First-principles data

At the r2SCAN on HSE06 geometries level, O on N's site next to P on Si's site in β-Si3N4 (P63/m) (charge +1, spin 1/2, on the N site with 3 Si at a mean 1.73 Å, about Cs symmetry, nucleus: N with 1 P at 1.66 Å and 2 Si at 1.78 to 1.79 Å, 1.66 Å from the atom with the most spin, mean of 2 alike) (remark: this charge is never the stable one) shows a ¹⁴N nuclear quadrupole coupling constant of -2.65 MHz and a net unpaired spin inside the atomic Voronoi polyhedron of 0.098 electrons. According to r2SCAN on HSE06 geometries, F on N's site next to a vacancy of Ga in wurtzite GaN (P63mc) (charge +1, spin 1, about Cs symmetry, nucleus: N with 3 Ga at 1.87 to 1.88 Å, 3.41 Å from the atom with the most spin) (remark: the ground state is unsure) has a ¹⁴N nuclear quadrupole coupling constant of -0.47 MHz and a net unpaired spin inside the atomic Voronoi polyhedron of 0.210 electrons. At the r2SCAN on HSE06 geometries level, a vacancy of Al next to a vacancy of N in wurtzite AlN (P63mc) (charge +1, spin 1/2, about C1 symmetry, nucleus: N with 3 Al at 1.86 to 1.88 Å, with the most spin) shows a ¹⁴N nuclear quadrupole coupling constant of 5.04 MHz and a net unpaired spin inside the atomic Voronoi polyhedron of 0.758 electrons.